* amorphous Ga-Zn oxide (Ga:Zn = 5:1), Ga atom (bonded to 5 O; 3.78 Å from the defect) at an O vacancy (charge +2; the missing O was bonded to 2 Ga and 1 Zn; nearest metals Ga at 1.6 Å, Ga at 2.4 Å, Zn at 2.8 Å, Ga at 3.4 Å and Ga at 3.6 Å): LAK on r²SCAN geometries (remark: such values missed their lab check; a learned potential made the glass) quadrupole coupling C_Q of ⁷¹Ga -30.6 MHz
* non-crystalline Ga₂O₃, Ga atom (bonded to 5 O at 1.81 to 2.18 Å), undefected host, quenched structure no. 8: HSE06 on r²SCAN geometries (remark: such values missed their lab check; a learned potential made the glass) quadrupole coupling C_Q of ⁷¹Ga -13.9 MHz
* amorphous gallium zinc oxide with an atomic Ga:Zn ratio of 2:1, Ga atom (bonded to 4 O; 3.79 Å from the defect) at an O vacancy (charge 0; the missing O was bonded to 3 Ga; nearest metals Ga at 1.5 Å, Ga at 1.9 Å, Ga at 2.2 Å, Ga at 3.1 Å and Zn at 3.4 Å): r2SCAN meta-GGA (remark: such values missed their lab check; a learned potential made the glass; includes a lasting rearrangement of the glass) quadrupole coupling C_Q of ⁷¹Ga 7.4 MHz, field-gradient asymmetry η 0.42
* amorphous indium gallium oxide with an atomic In:Ga ratio of 1:5, Ga atom (neighbours O at 1.85, 1.89, 2.00 and 2.04 Å; H at 1.60 Å; nearest metal Ga at 2.92 Å; 1.6 Å from the defect) at an O vacancy with one H 4.1 Å away (charge +1; as H on metal; the missing O was bonded to 3 Ga; the metals nearest to the vacant site are Ga at 2.2 Å, Ga at 2.6 Å, Ga at 2.9 Å, Ga at 3.1 Å and Ga at 3.1 Å): r2SCAN meta-GGA (remark: such values missed their lab check; a learned potential made the glass) quadrupole coupling C_Q of ⁷¹Ga -16.8 MHz, field-gradient asymmetry η 0.69